Calculated properties

MoPd3Pt4 [I4/mmm] by r²SCAN → DOS at EF 0.85 per eV per atom
TiNbSn2Sb2 [P4mm] by r²SCAN → DOS at EF 0.34 per eV per atom
In4GaSn [P4/mmm] by r²SCAN → DOS at EF 0.44 per eV per atom
Y2PdGa2 [C2/m] by r²SCAN → DOS at EF 0.52 per eV per atom
FeNi5Al6 [Cmmm] by r²SCAN → DOS at EF 0.36 per eV per atom
Zr3Fe8Sn [R3m] by r²SCAN → DOS at EF 0.37 per eV per atom
Pd7AgSe2 [I4/mmm] by r²SCAN → DOS at EF 0.68 per eV per atom
CsCl-type HfRu by r²SCAN → DOS at EF 0.17 per eV per atom
PrRh3B [Pm-3m] by r²SCAN → DOS at EF 0.55 per eV per atom
Fe2NiAl [Immm] by r²SCAN → DOS at EF 0.52 per eV per atom
D0a MoNi3 by r²SCAN → DOS at EF 0.75 per eV per atom
ScTiAu4Al2 [P4/mmm] by r²SCAN → DOS at EF 0.31 per eV per atom